Within PET-MAD-S 1.6+D3(BJ) (machine-learned potential), TeSePtS6 (space group Cm) (remark: doubtful: the cell and its end members may not have kept one structure) is found to have a ΔH_mix relative to Te2PtS6 (C2/m) and Se2PtS6 (C2/m) of 2.415 meV atom⁻¹.